DFT results

beta-GaSe (space group P63/mmc) was studied in LDA (VWN), where its harmonic mean of the directional hole effective masses equals 0.172 m_0. In the lab, GaSe (P63/mmc) shows a hole mass of 0.8 m_e (hexagonal, in the basal plane).
Within r2SCAN+D3(BJ), a 2D form of Nb2SeS3Br4 (space group Cm, monoclinic) (2-layer slab) (remark: doubtful) is found to have a harmonic mean of the directional hole effective masses of 3.207 m_0.
Within PBE, ordered AlSb0.4P0.4As0.2 (space group C2, monoclinic) is found to have a harmonic mean of the directional hole effective masses of 0.264 m_0 and a ΔE_mix vs. I-4 Al5P4As and I-4 Al5Sb4As of 28.11 meV atom⁻¹.
Within PBE, BiSb3SeTe5 (space group Cm, monoclinic) (remark: doubtful) is found to have a harmonic mean of the directional hole effective masses of 0.379 m_0.
A 2D form of Hf2SnS6 (space group C2/m, monoclinic) (1-layer-thick film) was studied in PW91, where its harmonic mean of the directional hole effective masses equals 0.367 m_0.
Within r2SCAN+D3(BJ)-ATM, HfGeSi4N8 (space group Pm) (remark: doubtful) is found to have a harmonic mean of the directional hole effective masses of 3.133 m_0.
SnZnSe2 (space group R3m) was studied in r2SCAN+D3(BJ), where its harmonic mean of the directional hole effective masses equals 0.379 m_0.
A sheet of AuBr (space group P42/ncm) (1 layer) was studied in r2SCAN+D3(BJ) (remark: doubtful), where its harmonic mean of the directional hole effective masses equals 0.523 m_0.